| compound | case | theory | remark | result |
|---|---|---|---|---|
| gaseous AsO2I⁻ | doublet, anion of: iododioxoarsenic | ωB97X-D3(BJ) | - | Hirshfeld charge on the As atom 0.29 e; Hirshfeld charge on each O atom -0.47 e; Hirshfeld charge on the I atom -0.34 e; Hirshfeld spin population on the As atom 0.34; Hirshfeld spin population on each O atom 0.21; Hirshfeld spin population on the I atom 0.23 |
| H⁻ formation from gaseous RuHCl3 by electron-induced ion-pair dissociation, leaving RuCl3⁺ | - | B2GP-PLYP-D3(BJ)//ωB97X-D3(BJ) | not checked against measurements; a ground state's spin is unsure | thermochemical threshold energy at 0 K 11.20 eV |
| one Al atom on a free-standing 1H-WSe2 sheet with a WSe3 vacancy complex cut from the top side, three Se neighbours of the missing W being absent | adatom site after deposition from below | r2SCAN+rVV10 | this method missed its lab check | height above the sheet's mid-plane -1.16 Å |
| clean p(2×2)-reconstructed Si0.5Ge0.5(100) surface with asymmetric dimers | surface Si atom (bonded to 2 Si and Ge, and to N of the adsorbate; 0.6 Å below the adsorbate-free surface's top heavy atom) beside intact adsorbed pyridine, 0.82 nm⁻² coverage | r2SCAN+rVV10 | one random arrangement of the alloy | shortest bond length Si-Si 2.36 Å; longest bond length Si-Si 2.37 Å; bond length Si-Ge 2.52 Å; bond length Si-N (to the adsorbate) 1.89 Å |
| gaseous ZnCl(OMe) | name: chloro(methoxo)zinc | PBE0-D3(BJ)//ωB97X-D3(BJ) | not checked against measurements | vertical ionization energy 9.93 eV; adiabatic ionization energy 9.59 eV; adiabatic electron affinity 0.82 eV; anion vertical detachment energy 2.13 eV |
| gas-phase dissociative ionization e⁻ + Ti(MeCp)F3 → Ti(MeCp)F2⁺ + F + 2 e⁻ | - | PBE0-D3(BJ)//ωB97X-D3(BJ) | not checked against measurements | thermochemical threshold energy at 0 K 12.76 eV |
| otherwise H-passivated Si(001)-(2×1) surface | band of the symmetric Si-H stretch of SiH3 bonded to Si (one mode per cell) at the reacting site after the step Si2H6(g) → SiH3* + SiH3* (at the two atoms of one dimer (bare Si and bare Ge)), A_cell = 2.4 nm² | PBEsol | not checked against measurements; the product may have lower forms; rough, from few k-points | infrared intensity (per cell, summed over both in-plane directions) 28 km/mol |
| an O vacancy with added 2 H near the interface of amorphous Al2O3 on amorphous InGaZnO4 | 2.5 Å into the amorphous InGaZnO4 from interface 2 | HISS | one site in one model; a nearby site is lower; a lower state of another sort isn't counted; a lower structure may be missing; the passivant doesn't stay bonded at the defect; includes a wider rearrangement of the stack; an unsure charge correction; not checked against measurements | binding energy (positive if bound) relative to 2 free H atoms (Fermi level at the VBM of amorphous InGaZnO4) 11.82 eV; binding energy (positive if bound) relative to 2 free H atoms (Fermi level at mid-gap of amorphous InGaZnO4) 8.26 eV |